{"compound": "HCl/Si(100) at a coverage of 6.8 HCl per nm² (starting from the clean p(2×2) buckled-dimer surface)", "system": "recoil ejection of Si2HCl3 from the surface, 1.18 nm² cell, 0 K, initial velocity along the outward normal given to the whole Si₂HCl₃ unit, which is anchored by 2 Si-Si bonds and whose Si sits 3.16 Å below the top atom", "method": "r2SCAN molecular dynamics", "remark": "not checked against measurements", "est. post-escape outward K.E. of Si₂HCl₃ (recoil energy 23.22 eV) [eV]": 15.46, "est. post-escape outward K.E. of Si₂HCl₃ (recoil energy 24.52 eV) [eV]": 17.10}